Simulation summary

beta-gallium(II) sulfide [P63/mmc, No. 194], substitutional Mn on the Ga site, 1 in 16
functional: GW (G₀W₀@r2SCAN)
theoretical largest gap near E_F: 1.139 eV
theoretical HOMO-LUMO energy gap ΔE_HL: 0.783 eV
measured: undoped GaS (P63/mmc): band gap 2.5 eV

InPS2Se2 [P1, No. 1], substitutional Ga on the In site, 1 in 6
functional: DD-r2SCANH
theoretical largest gap near E_F: 3.358 eV
theoretical HOMO-LUMO energy gap ΔE_HL: 3.358 eV

GeAs2Te4 [R-3m, No. 166], substitutional In on the As site, 1 in 8
functional: MN15
theoretical largest gap near E_F: 1.416 eV
theoretical HOMO-LUMO energy gap ΔE_HL: 1.416 eV

BaNiO3 (barium nickelate) [P63mc, No. 186], substitutional Rh on the Ni site, 1 in 6
functional: hybrid DFT (HSE06)
remark: doubtful
theoretical largest gap near E_F: 1.931 eV

Sr4GeS5 [I4, No. 79], substitutional La on the Sr site, 1 in 16
functional: r2SCAN+rVV10
remark: doubtful: the cells may differ in a second way, such as a distortion that only some of them made, so their differences needn't come from the stated change
theoretical largest gap near E_F: 2.397 eV
theoretical HOMO-LUMO energy gap ΔE_HL: 0.000 eV

Ba2P7Br [P21/m, No. 11]
functional: hybrid DFT (HSE06)
theoretical largest gap near E_F: 2.335 eV
theoretical HOMO-LUMO energy gap ΔE_HL: 2.335 eV

zinc metagermanate ilmenite, substitutional Sn on the Zn site, 1 in 8
functional: DD-RSH-CAM
theoretical largest gap near E_F: 3.223 eV
theoretical HOMO-LUMO energy gap ΔE_HL: 2.876 eV

Ag2O3 (silver(III) oxide) [Fdd2, No. 43], substitutional Se on the Ag site, 25% Se
functional: hybrid DFT (HSE06)
remark: doubtful: the result may have an error that comes from the set-up or the analysis
theoretical largest gap near E_F: 1.732 eV